Calculated properties

Calculations on an In atom (bonded to 5 O; to 6 O without the defect; 2.33 Å from the defect) at an O vacancy holding two H (charge +2; as one H on metal and a hydroxyl; the missing O was bonded to 2 In and 1 Ga; nearest metals Ga at 1.7 Å, In at 2.0 Å, In at 2.3 Å, In at 3.6 Å and Zn at 4.6 Å) in low-density amorphous InGaZnO4 (4.75 g/cm³) with LAK on r2SCAN geometries (remark: such values missed their lab check, which had only other elements; a learned potential made the glass) yield a ¹¹⁵In quadrupole coupling C_Q (eQV_zz/h) of 263 MHz.